Simulation summary

According to DFT-r2SCAN, B2Rh2Zn [No. 139] has a magnetic moment of 0.00 μ_B/atom.
According to DFT-r2SCAN, L21 AlNi2Zr has a magnetic moment of 0.00 μ_B/atom.
According to DFT-r2SCAN, Bi2Os [No. 58] has a magnetic moment of 0.00 μ_B/atom.
According to DFT-HSE06, Cs2O3Pb [No. 63] has a magnetic moment of 0.00 μ_B/atom.
At the r²SCAN+rVV10 level, Sr2SbI [R-3m] shows a magnetic moment of 0.00 μ_B/atom.
According to DFT-r2SCAN, LiSbF6 [Fm-3m] has a magnetic moment of 0.00 μ_B/atom.
At the r²SCAN+rVV10 level, AgBr6Cs2Lu [No. 225] shows a magnetic moment of 0.00 μ_B/atom.
According to r²SCAN+rVV10, As2BeNa4 [No. 166] has a magnetic moment of 0.00 μ_B/atom.
At the DFT-r2SCAN level, half-Heusler LiMgSb shows a magnetic moment of 0.00 μ_B/atom.
At the DFT-r2SCAN level, cesium hexafluorogermanate (Cs2GeF6) [No. 164] shows a magnetic moment of 0.00 μ_B/atom.
According to DFT-r2SCAN, Pt5SiTl [No. 123] has a magnetic moment of 0.00 μ_B/atom.
According to r²SCAN+rVV10, BrSbSr2 [No. 166] has a magnetic moment of 0.00 μ_B/atom.